First-principles data

WC run on ordered Mo₀.₅W₀.₅Se₂, sheet (remark: doubtful: it includes the strain energy of another functional's geometry) finished: mixing enthalpy ΔH_mix with respect to MoSe₂ and WSe₂ in the same 2D structure = -1.270 meV/atom